Simulation summary

crystal  case  functional  remark  result
dehydrated a-SiO₂ (1.4 free OH nm⁻², strained and exposed Si)  HfCl4 adsorbed, in-plane cell area 1.45 nm²  r2SCAN+rVV10  one patch of a glass that a learned potential made; the slab has a lower form  entropy of adsorption in the harmonic approximation at 250 °C and 1 bar -177 J/(mol K)
clean Cu(111) surface  reaction C2H5S2* → C2H4S + SH* at a full inhibitor layer of 1,2-ethanedithiol (bound by ethanedithiol → C2H5S2* + ½ H2; 6.1 per nm²), in-plane cell area 1.48 nm²  r2SCAN+rVV10  its electronic state is in doubt  H–S separation at the saddle point for the bond that forms 1.82 Å; S–C separation at the saddle point for the bond that breaks 3.65 Å; C–H separation at the saddle point for the bond that breaks 1.22 Å; minimum possible magnitude of the transition state's imaginary frequency 136 cm-1
bare Ru(0001)  reaction SiH2(NEt2)2 → SiH(NEt2)2* + H* (SiH2(NEt2)2 = bis(diethylamino)silane) at a full inhibitor layer of butanethiol (bound by BuSH → C4H9S* + ½ H2; 5.7 per nm²), less one molecule per cell,, 1.57 nm² cell  optB88-vdW//r2SCAN+rVV10  not checked against measurements  reaction energy with the products still adsorbed, referenced to the separated reactants 0.56 eV
a-HfO₂ with an OH site density of 6.7 sites/nm²  MoCl5 adsorbed on a full inhibitor layer of trimethoxy(propyl)silane (bound by Si(nPr)(OMe)3 + H* → SiC5H13O2* + CH4O; 2.5 per nm²), 1.19 nm² supercell, gas pressure 10 Pa  transition-state theory on optB88-vdW//r2SCAN+rVV10  not checked against measurements; one patch of a glass that a learned potential made; with estimated vibrations  common logarithm of the fraction of sites occupied by the intact molecule at equilibrium at 400 °C, disregarding reactions -7.3
bare TiN(100) surface  reaction [C4H9S]* + WF6 → F* + [C4H9S]WF5 at a full inhibitor layer of butanethiol (bound by BuSH → C4H9S* + ½ H2; 5.6 per nm²), less one molecule per cell,, 1.78 nm² supercell, gas pressure 10 Pa  transition-state theory on optB88-vdW//r2SCAN+rVV10  not checked against measurements; from a constrained structure, not a true saddle; other bonds change too; the reference layer relaxed to a lower form; the top may be a constrained point on the way into the layer; with estimated vibrations  log₁₀ of the net reaction rate per surface site (s⁻¹) at 250 °C, side reactions ignored -2.0; log₁₀ of the net reaction rate per surface site (s⁻¹) at 400 °C, side reactions ignored -1.7; log₁₀ of the net reaction rate per surface site (s⁻¹) at 550 °C, side reactions ignored -1.5
clean W(110) surface  bis(acetylacetonato)dioxomolybdenum adsorbed on a full inhibitor layer of acetylacetone (enol) (bound by Hacac → C5H7O2* + ½ H2; 2.7 per nm²), in-plane cell area 1.48 nm²  r2SCAN+rVV10  not checked against measurements  molecular E_ads, negative for exothermic adsorption -0.92 eV